3C-SiC (F-43m), H on C's site, neutral, 1 unpaired electron, H relaxed off the site; HSE06 (remark: from a small supercell, whose images affect the defect strongly); length of each of the 2 shortest H–Si contacts, counting neighbors of H and of its unrelaxed position 1.63 angstrom; spring constant for stretching between hydrogen and each of the 2 closest silicon atoms adjacent to it or to its initial position 2.6 eV/Å²; H–Si distance (3rd to 4th nearest Si among the neighbors of H and of its initial site) 2.51 angstrom; H–Si stretching force constant for the 3rd to 4th nearest Si among the neighbors of H and of its initial site 0.7 eV/Å²